## GeO₄Zr (#115)
SevenNet-l3i5 (machine-learned potential) results
lowest optical phonon at the zone centre (negative if imaginary): -86.57 cm⁻¹

## In2AlN3 (Immm)
PET-MAD-S 1.6 (machine-learned potential) results
shear modulus (Hill average): 122.5 GPa
Young's modulus (Hill average): 307.1 GPa
Poisson's ratio (Hill average): 0.254
longitudinal speed of sound in a polycrystal: 7.090 km/s
transverse speed of sound in a polycrystal: 4.073 km/s
elastic Debye temperature: 602.1 K

## MgS₄SeZn₄ (#160)
GGA-PBEsol results
volume: 21.0 Å³ per atom

## GaN₂Sc (#156)
rSCAN results
mean electron mass: 0.22 electron masses